Calculated properties

Within r²SCAN, against HSE06's band edges, a N_O center in wadsleyite (magnesium orthosilicate) [#74] is found to have a defect's donor level, below the conduction-band bottom of 5.27 eV, a depth of N's deepest level of 3.00 eV and a defect's acceptor level, above the valence-band top of 3.00 eV.